Within r²SCAN, a Zn2CuIrBa4(11-20) slab in P-6m2 (film thickness 8.9 Å) is found to have a computed band gap of 0.0 eV.
Within r²SCAN, the neutral Ag vacancy (V_Ag) in SnAg4Se5 in I4/m (40-atom supercell, referenced to the pure elements) is found to have a formation energy of 0.6 eV.
Within PET-OMAD-S (machine-learned potential), Pd5S2 in C2/c is found to have a bulk modulus of 150 GPa.
Sn3VS3Se5 in Pm was studied in rVV10, where its computed band gap equals 0.0 eV.
Within optB88-vdW, a Lu atom occupying a Hf lattice site (Lu_Hf) (site 2 of 4) in Hf4S3Se4Te in P3m1 (1 in every 12 substituted) (remark: doubtful: it includes the strain energy of another functional's geometry) is found to have a substitution energy of 0.0 eV.
Within r2SCAN+SOC, a neutral Si vacancy (site 3 of 5) in SnSi5C4Ge2 in Pm (24-atom cell) is found to have a density of states within about 0.4 eV of the Fermi level of 0.123 states/eV per atom.
an ordered GaP0.8As0.2(100) slab in I-4m2 (film thickness 3.9 Å) was studied in HSE06, where its electron affinity equals 3.4 eV.
Within PBEsol+SOC, a Si atom occupying a Bi lattice site (Si_Bi) in BiAgLi2Cl6 in R3 (1 in every 4 substituted) is found to have a net spin moment of the cell of 0.997 μB, a largest spin moment on one atom of 0.286 μB and a largest orbital moment on one atom, in size of 0.001 μB.
Within PBEsol, a NiPtFe2(100) slab in I4/mmm (film thickness 5.5 Å) is found to have a density of states within about 0.2 eV of the Fermi level of 0.983 states/eV per atom, a spin polarisation near the Fermi level of -59.70 % and a largest spin moment on one atom of 3.073 μB.
A Hg atom occupying a Zn lattice site (Hg_Zn) (14-fold site) in SnZn8Cu4 in C2/m (1 in every 16 substituted) was studied in HISS, where its density of states within about 0.4 eV of the Fermi level equals 0.236 states/eV per atom.
Within LDA+U, Fe substituting for Ni in SrNi2F6 in P-31m (1 in 6) is found to have a net spin moment of the cell of 14 μB and a largest spin moment on one atom of 3.685 μB.
Within r2SCAN+D4, the (10-10) surface of AlSiO3 in P-31m (16.4 Å film) is found to have a computed band gap of 4.4 eV.
Within HSE06, the (100) surface of Rb2SiH5F in I4mm (5.7 Å film) is found to have a computed smallest direct gap of 3.599 eV.
Within PBEsol, a BiNiSe(001) slab in P213 (film thickness 9.2 Å) is found to have a surface energy of 0.6 J/m2.
Within HSE06, Zn3Hg3Se2Te4 in Pmm2 is found to have a computed widest gap near the Fermi level of 0.621 eV and a computed gap between filled and empty levels of 0.621 eV.
A Te atom occupying a S lattice site (Te_S) (site 7 of 7) in ReW3S7Se in P3m1 (1 in every 21 substituted) was studied in r2SCAN+rVV10, where its density of states within about 0.4 eV of the Fermi level equals 0.213 states/eV per atom.
Experimentally, CaF2 (Fm-3m) has an ionisation energy of 11.96 eV (printed as work function, counted from valence band top). Within r²SCAN, a fluorite CaF2(311) slab (film thickness 6.5 Å) is found to have an ionization potential of 8.4 eV.
Within mBJ, Ga3AlMg2S4Se4 in P1 (remark: doubtful) is found to have a hole mass (harmonic mean over directions) of 1.619 m_e.
Within HSE06+D3, a sheet of Te2As2Se in R-3m (3 layers) is found to have a computed smallest direct gap of 1.070 eV.
Within LDA, a Zn2Ni2Ge(10-10) slab in P-3m1 (film thickness 13.6 Å) is found to have a density of states within about 0.2 eV of the Fermi level of 0.459 states/eV per atom.
A Sb atom occupying an Al lattice site (Sb_Al) in AlFe3 in Fm-3m (1 in every 8 substituted) was studied in PBEsol (remark: doubtful), where its net spin moment of the cell equals 45.42 μB.
Within PBEsol, a N atom occupying an O lattice site (N_O) (5-fold site) in TiCa6O8 in Fm-3m (with 12.5% nitrogen) is found to have a net spin moment of the cell of 1 μB.
TaNbVO6 in Cm was studied in PBEsol, where its magnetic moment equals 0.3 μB/atom.
Within PBEsol, the (11-20) surface of Mg7Pd2Ag in P3m1 (4.6 Å film) is found to have a computed band gap of 0.0 eV.
Within SG4, an In atom occupying a Cd lattice site (In_Cd) in Bi2CdCa2 in Cmc21 (1 in every 6 substituted) (remark: doubtful: it includes the strain energy of another functional's geometry) is found to have a substitution energy of 0.4 eV.
Within N12, the (100) surface of SrCaTe4 in P4/nbm (3.4 Å film) is found to have an electron affinity of 3.5 eV.
Within PET-MAD-S 1.6 (machine-learned potential), SnAgMg in F-43m is found to have a volume of 23 Å³/atom.
Ir2Ta3Zr3 in R32 was studied in r²SCAN, where its volume equals 18 Å³/atom.
Within LDA+U, a CrNaCs2F6(110) slab in Fm-3m (film thickness 6.1 Å) is found to have a magnetic moment of 0.3 μB/atom.
a Ca2AsH(100) slab in P4/nmm (film thickness 10.9 Å) was studied in HSE06, where its computed smallest direct gap equals 2.038 eV.
Within r2SCAN+D3(BJ), a Nb atom occupying a Zr lattice site (Nb_Zr) (site 1 of 3) in Zr3HfS7Se in P3m1 (1 in every 9 substituted) is found to have a lattice constant a of 3.647 Å, a lattice constant c of 23.54 Å, a mean distance from the doped site to its 6 nearest neighbours of 2.501 Å and a change in volume per atom of -1.303 %.
Within r²SCAN, Au substituting for Ge in alpha-GeTe in R3m (1 in 16) is found to have a lattice constant a of 4.173 Å, a lattice constant c of 11.10 Å, a mean distance from the doped site to its 6 nearest neighbours of 3.191 Å and a change in volume per atom of -0.630 %.